First-principles data

formula & space group & case & method & remark & result \\
\hline
AlGa$_{4}$Y & Pmma & - & PBEsol & - & density of states N(E) averaged over approximately E$_{F}$ ± 0.4 eV 0.367 states/eV per atom \\
GaNi$_{4}$Zr & F$\bar{4}$3m & substitutional Cd on the Ga site (Cd$_{Ga}$), 1 in 4 & MS0 & - & energy of substitution 0.65 eV \\
Ti4Nb3N7 & C2/m & neutral N vacancy (site 2 of 4), 42-atom cell, from the pure elements & HSE06 & doubtful: it includes the strain energy of another functional's geometry & E$_{form}$ 2.18 eV \\
Ga$_{5}$In$_{3}$P$_{2}$Sb$_{6}$ & Pmm2 & neutral vacancy on the P sublattice (V$_{P}$) (next to 4 Ga), 32-atom cell, from the pure elements & LDA & doubtful: it includes the strain energy of another functional's geometry & E$_{form}$ 2.17 eV \\
BiCu$_{4}$InSn$_{2}$ & Pmm2 & - & LDA & doubtful: it includes the strain energy of another functional's geometry & formation enthalpy 0.00 eV atom⁻¹ \\
Ag$_{3}$In$_{3}$Mg & R$\bar{3}$ & - & PET-OMAD-S (machine-learned potential) & - & formation enthalpy -0.07 eV atom⁻¹ \\
Al$_{2}$GaN$_{2}$P(11$\bar{2}$0) slab & P3m1 & 10.0 Å film & BEEF-vdW & - & calculated E$_{g}$ 0.39 eV \\
ordered Sn$_{0.5}$Ge$_{0.5}$Te(100) slab & Fdd2 & 19.4 Å film & HSE06 & - & calculated E$_{g}$ 0.56 eV \\
Ba$_{4}$In$_{2}$Zn & I4/mmm & substitutional Al on the In site (Al$_{In}$), 1 in 8 & HSE12s & - & density of states N(E) averaged over approximately E$_{F}$ ± 0.4 eV 0.849 states/eV per atom \\
MnCoPt2Ni2 & P2/m & (001) surface, 6.3 Å film & r²SCAN & - & magnetic moment per atom 1.37 Bohr magnetons per atom \\
PTaTi$_{2}$ & Cmcm & - & HSE06 & - & bulk modulus K 191 GPa \\
cobalt digermanide (CoGe$_{2}$) & I4/mcm & (101)-oriented surface, 5.6 Å film & BLYP & - & density of states N(E) averaged over approximately E$_{F}$ ± 0.2 eV 0.575 states/eV per atom \\
Ba2As & Pnma & Si substituting for As, 1 in 8 & OFR2 & - & density of states N(E) averaged over approximately E$_{F}$ ± 0.4 eV 0.754 states/eV per atom \\
Li$_{5}$NaO$_{6}$ & R32 & - & MACE-MPA-0+D3(BJ) (machine-learned potential) & - & formation enthalpy -1.48 eV atom⁻¹ \\
Sc2CoAl4Ge2 & I4/mmm & (100) surface, 6.0 Å film & PBEsol & - & E$_{vac}$ − E$_{F}$ 4.35 eV \\
As$_{2}$BGa$_{2}$Sb(100) slab & Imm2 & 3.9 Å film & HSEsol+SOC & - & calculated E$_{g}$ 2.01 eV \\
Bi$_{2}$S$_{2}$Se & - & neutral Bi on the S site (Bi$_{S}$) in a sheet, 35-atom cell, from the pure elements & HSE06 & doubtful: it includes the strain energy of another functional's geometry & E$_{form}$ 1.65 eV \\
CaAu6Si2 & P4/mmm & neutral Si vacancy, 36-atom cell & PBEsol & - & density of states N(E) averaged over approximately E$_{F}$ ± 0.4 eV 0.327 states/eV per atom \\
Nb$_{2}$ScSi$_{2}$ & P4/mbm & - & r²SCAN+D3(BJ)-ATM & - & formation enthalpy -0.80 eV atom⁻¹ \\
GeScSe & P4/nmm & substitutional Y on the Sc site (Y$_{Sc}$), 25% Y & r²SCAN & - & lattice parameter a 3.747 Å; unit-cell edge length c 8.722 Å; average distance from the impurity site to the 9 nearest atoms 2.969 Å; relative change in mean atomic volume 4.011 % \\
ScFeGe & P4/nmm & neutral Sc-on-Ge antisite, 24-atom cell, from the pure elements & PET-OMat-S (machine-learned potential) & - & E$_{form}$ 2.75 eV \\
Fr$_{8}$HfTe$_{8}$Zr & Amm2 & - & r²SCAN & - & formation enthalpy -1.23 eV atom⁻¹ \\
BaGaInO$_{5}$Sr & Cm & - & r²SCAN & doubtful & harmonic average of the effective mass of holes over crystal directions 0.721 mₑ \\
C$_{2}$Ta$_{3}$Zn & P6$_{3}$/mmc & substitutional N on the C site (N$_{C}$), 1 in 16 & r²SCAN+SOC & - & energy of substitution -0.54 eV \\